Computed values

Q: What does RPBE ΔSCF on r²SCAN+rVV10 geometries give for a surface Ta atom (bonded to 5 N, and to C of the adsorbate; 0.6 Å below the adsorbate-free surface's top heavy atom; one of 2 alike) beside reacted CF (split into C (on N and Ta) and F (on Ta)) on bare cubic TaN(100), distorted (coverage 0.65 per nm²) (remark: its lab check passed, but had no case like this; the thin slab distorts; the surface is metastable, as it has a lower form; the slab is probably too thin, so it may be 0.4 eV off; other products may be lower)?
A: The Ta 4f7/2 BE shift from the substrate signal is -0.08 eV.